Computed values

Crystal  System  Theory  Remark  Result
α-cristobalite SiO2(101) with 4.9 Cl per nm²  reaction SiMe3(NMe2) → SiMe3* + NMe2* (opening one of the surface's Si-O bonds; SiMe3(NMe2) = (dimethylamino)trimethylsilane), 1.63 nm² cell  r2SCAN+rVV10  -  length of the new Si-O bond in the product 1.71 Å; length of the new N-Si bond in the product 1.70 Å
amorphous Si3N4 with F and NH surface densities of 4.3 and 4.3 nm⁻², respectively  etch step (*N)3SiF + H2O(g) → (*N)2SiF(OH) + *NH (H2O breaking the Si-N back bond), fourfold-coordinated Si, initially 1.58 Å from F and 1.73/1.77/1.80 Å from its N neighbors, 1.80 Å bond dissociates, 1.16 nm² simulation cell  r2SCAN+rVV10  its edge-sharing tetrahedra may be unusually reactive; one patch of a glass that a learned potential made; one site of one small amorphous model; the surface is metastable, as it has a lower form  length of the newly formed Si–O bond in the product 1.63 Å; length of the newly formed N–H bond in the product 1.02 Å
Si(100)-(2×1), with one OH and one H on each dimer, and every OH on the same side of the row  etch step (*Si)2(*SiH)Si(OH) + H2O(g) → (*Si)2Si(OH)2 + *SiH2 (H2O breaking the Si-Si dimer bond), 1.18 nm² cell  r2SCAN+rVV10  -  length of the newly formed Si-O bond in the product 1.65 Å; length of the newly formed Si-H bond in the product 1.48 Å
hydroxylated α-Al2O3(0001) surface (15.3 bridging OH nm⁻²)  reaction O-H* + SiH2(NHtBu)2 → O-SiH2(NHtBu)* + tBuNH2 (first ligand exchange), 1.37 nm² simulation cell  r2SCAN+rVV10  -  Si-O bond length of the newly formed bond in the product 1.62 Å